{"formula": "BiSSbTe2", "sg": "R3m, rhombohedral", "case": "free-standing 2D crystal, 1 layer", "xc": "DFT-LDA", "remark": "doubtful", "electron affinity χ [eV]": 5.04}
{"formula": "Li2CN2", "sg": "I4/mmm", "case": "(100) surface, 3.7 Å film", "xc": "PBE0@PBE", "electron affinity χ [eV]": 0.90}
{"formula": "Si2Sn", "sg": "Imm2, orthorhombic", "case": "(010)-oriented surface, 18.6 Å film, hydrogen-capped", "xc": "WC", "electron affinity χ [eV]": 3.92}
{"formula": "ZnSnPAs", "sg": "Cc", "case": "(010) surface, 12.3 Å film", "xc": "HSE03", "electron affinity χ [eV]": 4.31}
{"formula": "GaN3Sc2", "sg": "P-3m1, trigonal", "case": "(10-10)-oriented surface, 5.4 Å film", "xc": "GGA-PBE", "electron affinity χ [eV]": 3.23}
{"formula": "ordered Cd0.5Zn0.5O", "sg": "P3m1, trigonal", "case": "(11-20)-oriented surface, 5.1 Å film", "xc": "GGA-PBEsol", "electron affinity χ [eV]": 4.71}
{"formula": "ordered AlSb0.5P0.5", "sg": "R3m, rhombohedral", "case": "(11-20)-oriented surface, 8.2 Å film", "xc": "HSE06 hybrid DFT", "electron affinity χ [eV]": 4.05}
{"formula": "Al2InSb3", "sg": "Imm2, orthorhombic", "case": "(010)-oriented surface, 20.2 Å film", "xc": "PBE+D3(BJ)", "electron affinity χ [eV]": 4.03}
{"formula": "GeSb2Te4", "sg": "R3m, rhombohedral", "case": "free-standing 2D crystal, 1 layer", "xc": "r2SCAN meta-GGA", "remark": "doubtful", "electron affinity χ [eV]": 4.72}
{"formula": "B1 MgSe", "case": "(001)-oriented surface, 8.2 Å film", "xc": "HSE06@PBE", "electron affinity χ [eV]": 3.17}
{"formula": "orthorhombic ZnSiN2", "sg": "Pna21", "case": "(100) surface, 13.1 Å film", "xc": "HSE06@PBE", "electron affinity χ [eV]": 3.03}
{"formula": "ordered K0.8Na0.2Cl", "sg": "Immm, orthorhombic", "case": "(010)-oriented surface, 12.3 Å film", "xc": "GGA-PBEsol", "electron affinity χ [eV]": 1.30}
{"formula": "Br2KTl", "sg": "P-3m1, trigonal", "case": "(11-20)-oriented surface, 4.5 Å film", "xc": "GGA-PBEsol", "electron affinity χ [eV]": 2.13}
{"formula": "ilmenite-type GeO3Zn", "case": "(11-20)-oriented surface, 7.5 Å film", "xc": "r²SCAN+D3(BJ)", "electron affinity χ [eV]": 4.87}
{"formula": "BiO2S4Sb3", "case": "free-standing 2D crystal", "xc": "HSE06+D3(BJ)", "remark": "doubtful", "electron affinity χ [eV]": 3.38}
{"formula": "rocksalt HK", "case": "(001)-oriented surface, 22.4 Å film", "xc": "HSE06 hybrid DFT", "remark": "doubtful: the cell, or its vacuum, may be too small for this result", "electron affinity χ [eV]": 0.77}
{"formula": "In6S2SeTe3", "case": "free-standing 2D crystal", "xc": "r²SCAN+D3(BJ)", "remark": "doubtful", "electron affinity χ [eV]": 4.06}
{"formula": "Sc2Se2Te", "sg": "R3m", "case": "sheet, 3 layers", "xc": "r²SCAN+rVV10", "remark": "doubtful", "electron affinity χ [eV]": 5.28}
{"formula": "B1 BaSe", "case": "(001)-oriented surface, 9.9 Å film", "xc": "GGA-PBEsol", "electron affinity χ [eV]": 2.45, "experiment": "BaSe (cubic, Fm-3m): electron affinity 0.95 eV (298 K)"}
{"formula": "cubic AlN", "sg": "F-43m, cubic", "case": "(110)-oriented surface, 9.3 Å film", "xc": "HSE06@PBE", "electron affinity χ [eV]": 2.72, "experiment": "AlN (phase not stated): electron affinity 1.9 eV (clean surface, approximate)"}
{"formula": "hexagonal Cl3La", "case": "(0001)-oriented surface, 8.6 Å film", "xc": "HSE06 hybrid DFT", "electron affinity χ [eV]": 2.03}
{"formula": "ordered Sn0.5Ge0.5N", "sg": "Ima2, orthorhombic", "case": "(010)-oriented surface, 11.5 Å film", "xc": "HSE06@PBE", "electron affinity χ [eV]": 3.58}
{"formula": "ordered Si0.5Ge0.5", "sg": "Ama2, orthorhombic", "case": "(010)-oriented surface, 5.5 Å film, hydrogen-capped", "xc": "GGA-PBEsol", "electron affinity χ [eV]": 3.36}
{"formula": "cassiterite (O2Sn)", "case": "(100)-oriented surface, 11.9 Å film", "xc": "revPBE", "electron affinity χ [eV]": 6.33, "experiment": "O2Sn (P42/mnm): electron affinity 4.5 eV"}
{"formula": "fluorite CdF2", "sg": "Fm-3m", "case": "(111) surface, 12.7 Å film", "xc": "r2SCAN meta-GGA", "electron affinity χ [eV]": 4.66, "experiment": "CdF2 (fluorite, Fm-3m): electron affinity 4 eV (single crystal, photoemission yield)"}
{"formula": "AlGaInN3", "sg": "P3m1, trigonal", "case": "(11-20)-oriented surface, 9.9 Å film", "xc": "GGA-PBE", "electron affinity χ [eV]": 4.36}
{"formula": "wurtzite AlSb", "case": "(10-10)-oriented surface, 3.8 Å film", "xc": "HSE06@PBE", "electron affinity χ [eV]": 3.11, "experiment": "AlSb (zincblende, F-43m): electron affinity 3.65 eV"}
{"formula": "F6Na2Th", "sg": "P-62m, hexagonal", "case": "(10-10)-oriented surface, 5.2 Å film", "xc": "GGA-PBEsol", "electron affinity χ [eV]": 1.29}
{"formula": "Sb2Se2Te", "sg": "R3m, rhombohedral", "case": "free-standing 2D crystal, 2 layers", "xc": "PBE+D3", "remark": "doubtful", "electron affinity χ [eV]": 4.21}
{"formula": "ordered Ge0.75Si0.25", "sg": "P3m1, trigonal", "case": "(11-20)-oriented surface, 12.0 Å film, hydrogen-capped", "xc": "HSE06 hybrid DFT", "electron affinity χ [eV]": 3.31}
{"formula": "BiSbTe3", "case": "sheet", "xc": "HSE06@PBE", "electron affinity χ [eV]": 4.05}
{"formula": "rutile GeO2", "sg": "P42/mnm", "case": "(001) surface, 4.3 Å film", "xc": "HSE06@PBE", "electron affinity χ [eV]": 5.96}